First-principles data

In3 Ni1 Si2 Y3 [P31m], neutral Y on the In site, 27-atom supercell, referenced to the pure elements / PET-OMAD-S (machine-learned potential) / ΔE_f: 0.2 eV
Rh8 V1(100) surface [I4/mmm], 8.0 Å slab / PBEsol / γ_surf: 2.9 J m⁻²
Au1 Ni2 Sc1 [P4/mmm], neutral Au vacancy, 32-atom supercell, referenced to the pure elements / MS0 (remark: doubtful: it includes the strain energy of another functional's geometry) / ΔE_f: 2.5 eV
Co8 Mo1 Ta1 Ti2 [Pmm2], Sc-on-Ti substitution (next to 12 Co, 2 Ta and 2 Ti), 1-in-4 replacement / PBEsol (remark: doubtful) / net μ_spin per cell: 5.647 Bohr magnetons
1T-SiTe2 / r2SCAN+rVV10 / near-Fermi-level density of states (DOS, window half-width ≈ 0.4 eV): 0.376 states/eV per atom
Mo1 Pt1 [P4/mmm] / PBEsol / volume per atom: 15 A^3/atom
Co4 Cu1 Fe1 Pd6 [Pmm2] / r2SCAN (remark: doubtful: the k-mesh, or the interpolation on it, may be too coarse) / unit-cell parameter a: 2.708 angstrom / b: 5.422 angstrom
Ba3 Pt4 Sn4 [I-42m], Sr-on-Ba substitution, 1-in-9 replacement / r2SCAN / substitution energy: 0.0 eV
Fe1 Pt1 Sb2 Ti2 [I-42d] / PBEsol / volume per atom: 18 A^3/atom
Ag1 Ba2 Ge3 Zn4 [P-4m2], Mg-on-Ag substitution, 1-in-4 replacement / r2SCAN / substitution energy: 0.1 eV
Cr3Si-type Nb3Pt, Cu-on-Nb substitution, 1-in-24 replacement / HSE06 / near-Fermi-level density of states (DOS, window half-width ≈ 0.4 eV): 0.700 states/eV per atom
Bi1 Li3 O4 [Fmmm] / PBEsol (remark: doubtful: it relaxed to a cell whose proportions differ from the given one's by over 8%) / E_onset (α = 10 μm⁻¹): 2.250 eV / R(589 nm): 20.26 % / optical constant n at 589 nm: 2.537 / Im(ñ) at 589 nm: 0.465 / optical constant n at 193 nm: 2.140 / Im(ñ) at 193 nm: 0.994